Calculated properties

formula; system; theory; remark; isotropic ¹¹⁹Sn hyperfine coupling constant A_iso [MHz]; axial component b of the tin-119 hyperfine tensor (A∥ = A_iso + 2b) [MHz]
rutile SnO2; Al-for-Sn substitution, charge +1, spin 1, about C1 symmetry, nucleus: Sn with 6 O at 2.03 to 2.23 Å, 2.23 Å from the atom with the most spin; r²SCAN on HSE06 geometries; the isotropic part lacks core polarization; 62.6; 2.78